Simulation summary

With PBEsol, we obtain for Mg2NbIn (P4/mmm) an elastic Debye temperature of 396.5 K.